First-principles data

HfZrGe2 (R-3m), neutral Hf vacancy, 52-atom cell
functional: r²SCAN+D3(BJ)-ATM
N(E) within ~0.4 eV of EF: 0.298 states/eV per atom

(10-10)-oriented In3NiCa3Ge2 surface (P-62m), t_film = 18.9 Å
functional: DFT-r2SCAN
E_surf: 1.0 J/m^2

Ga6NAs4Sb (Cm), neutral As vacancy (site 2 of 4), 36-atom cell
functional: DFT-PBEsol
N(E) within ~0.4 eV of EF: 0.139 states/eV per atom

HfSeHBr (R3m)
functional: MACE-MPA-0+D3(BJ) (machine-learned potential)
C44: 10.36 GPa
VRH Poisson's ratio: 0.270

Hg5O4Br2 (Ibam), zinc-for-mercury substitution (Zn(Hg)) (site 1 of 3), sublattice concentration 1/20
functional: r²SCAN+D4
substitution energy E_sub: -2.1 eV

(101)-oriented ZnTi surface (P4/mmm), t_film = 13.5 Å
functional: DFT-HSE06
calculated bandgap energy: 0.0 eV

TaVMo (Imma)
functional: BLYP
remark: doubtful: it includes the strain energy of another functional's geometry
mixing enthalpy with respect to Fd-3m TaV2 and Fd-3m TaMo2: -91.92 meV atom⁻¹

VTiCSi (Pmm2), neutral vanadium vacancy (Vac(V)) (12-fold site), relative to the pure elements, supercell of 32 atoms
functional: DFT-r2SCAN
formation enthalpy: 2.5 eV